Simulation summary

compound	space group	system	theory	remark	result
tetragonal CaGaAlSe₄	P4/nbm, No. 125	-	r2SCAN+rVV10 and r2SCAN	-	mean LO phonon frequency ωLO 30 meV
BiNb3(PO4)6	R3	-	r²SCAN	-	frequency of the most intense IR-active phonon 916 1/cm; intensity of the strongest infrared line 11175 km/mol; total infrared intensity 54567 km/mol; highest longitudinal-optic (LO) polar mode frequency 1252 1/cm
tetragonal strontium metatantalate	P4/mmm, No. 123	T/K = 600	r²SCAN	-	intragranular κ_lat along the a axis (grain size 100 nm) 4.4 W m-1 K-1; phonon thermal conductivity in the b direction inside one 100 nm grain 4.4 W m-1 K-1; lattice thermal conductivity κL of an individual 100 nm crystallite along the c axis 3.0 W m-1 K-1
monoclinic HgCd₂Se₃	Cc, No. 9	-	HSE06 + SOC	-	undoped Seebeck coefficient along the best-conducting direction at 600 K -526 μV K⁻¹; undoped Seebeck coefficient along the best-conducting direction at 900 K -344 μV K⁻¹; intrinsic Seebeck coefficient along the second most conductive axis at 600 K -528 μV K⁻¹; intrinsic Seebeck coefficient along the second most conductive axis at 900 K -345 μV K⁻¹; undoped Seebeck coefficient along the third-best conducting direction at 600 K -524 μV K⁻¹; undoped Seebeck coefficient along the third-best conducting direction at 900 K -344 μV K⁻¹
Ti2TeSe6	C2/m	holes	r2SCAN + SOC	The undoped crystal's own electrons and holes change the coefficient by 10 μV/K or more up to 10¹⁹ per cm³ at 300 K, up to 10²⁰ at 600 K and up to 10²⁰ at 900 K, and the second set's often at heavier doping and lower temperature too. Those values hang on the gap, and on giving electrons and holes the same relaxation time. r2SCAN usually makes a gap too narrow. HSE06 gives these bands a gap of 0.38 eV	(PF/τ)_max (600 K, abs(S) ≥ 100 μV/K) 9.4 ×10¹⁰ W/(m K² s); (PF/τ)_max (900 K, abs(S) ≥ 100 μV/K) 19 ×10¹⁰ W/(m K² s)
La6Al2GeS14	P3	-	r²SCAN	-	average La vibrational frequency ωav 107 1/cm; average Al vibrational frequency ωav 290 1/cm; average Ge vibrational frequency ωav 214 1/cm; average S vibrational frequency ωav 230 1/cm
Y3AgSiS7	P63	at 600 K	r²SCAN	-	κ_lat (a axis) 0.77 W m-1 K-1; LTC along the b-axis 0.77 W m-1 K-1; lattice part of the thermal conductivity along c 1.4 W m-1 K-1
Cu2CdGeTe2Se2	C2	-	r2SCAN + SOC	The undoped crystal's own electrons and holes change the coefficient by 10 μV/K or more up to 10¹⁸ per cm³ at 300 K, up to 10¹⁹ at 600 K and up to 10²⁰ at 900 K, and the second set's often at heavier doping and lower temperature too. Those values, of which some even have their sign reversed, hang on the gap, and on giving electrons and holes the same relaxation time. r2SCAN usually makes a gap too narrow. HSE06 gives these bands a gap of 0.69 eV	intrinsic S at T = 300 K (DOS scattering model) -239 μV K⁻¹; intrinsic S at T = 600 K (DOS scattering model) -121 μV K⁻¹; intrinsic S at T = 900 K (DOS scattering model) -85 μV K⁻¹